Computed values

At the r2SCAN+rVV10 level, the etch step (*Si)(*SiH)2Si(OH) + H2O(g) + NH3(g) → (*Si)(*SiH)Si(OH)2 + *SiH2 + NH3(g) (H2O breaking the Si-Si chain bond, with NH3 as the proton's relay) on (110) surface of silicon with every outermost atom terminated by a single hydrogen atom (cell area 1.25 nm²) shows a zero-point correction to the activation barrier (from the adsorbed state) of -0.10 eV, a zero-point correction to the transition-state energy (relative to the separated reactants) of 0.07 eV, a zero-point correction to the co-adsorption energy of both molecules before reaction of 0.16 eV and a zero-point correction to the reaction energy (from the separated reactants to the separated products) of 0.03 eV.

According to r2SCAN+rVV10, the etch step (*O)Si(OH)3 + H2O(g) + H2O(g) → *OH + H2O(g) + Si(OH)4(g) (H2O breaking the last Si-O back bond, with a second H2O as the proton's relay; once the site has reacted with 2 H2O) on amorphous SiO2 with 4.1 OH per nm² (at the Si that starts bonded to O at 1.61, O at 1.61, O at 1.63 and O at 1.65 Å, whose 1.63 Å bond breaks, 1.45 nm² cell) (remark: one patch of a glass that a learned potential made; one site of one small amorphous model; the surface is metastable, as it has a lower form) has a zero-point correction to the activation barrier (from the adsorbed state) of -0.01 eV, a zero-point correction to the transition-state energy (relative to the separated reactants) of 0.20 eV, a zero-point correction to the co-adsorption energy of both molecules before reaction of 0.21 eV and a zero-point correction to the reaction energy (from the separated reactants to the separated products) of 0.01 eV.